Interstitial Zr in diamond cubic Si in Fd-3m (charge 0, spin 1, about C3v symmetry, nucleus: Si with 4 Si at 2.31 to 2.35 Å, 4.84 Å from the atom with the most spin, mean of 3 alike) was studied in r2SCAN on HSE06 geometries (remark: the ground state is unsure; not fully relaxed; the isotropic part lacks core polarization), where its isotropic HFCC of ²⁹Si equals -14.5 MHz and its ²⁹Si anisotropic hyperfine parameter b (with A∥ = a + 2b) equals -0.57 MHz.